We ran PBEsol+D3 on Cd₄Se₃O [P4̄3m, No. 215] and found that its volume is 24 Å³ per atom.